Calculated properties

tantalum palladium sulfide Ta2PdS6 in #12
functional: r2SCAN+rVV10
solar absorptance at zero transmittance: 66 %
visible transmittance T_vis at a film thickness of 10 nm: 44 %
width of the photon-energy range with hyperbolic dispersion: 0.00 eV
average interband ε₂ between 800 and 2500 nm: 6.0